First-principles data

W17O47 [P2/m] was studied in r2SCANh, where its max. atomic moment equals 0.26 μB and its magnetisation μ_0M equals 0.03 T. NiSr2Ba6 [Fm-3m] was studied in r²SCAN (remark: the magnetic order is undecided), where its max. atomic moment equals 0.12 μB, its magnetisation μ_0M equals 0.02 T and its absolute DOS spin polarization at E_F equals 17 %.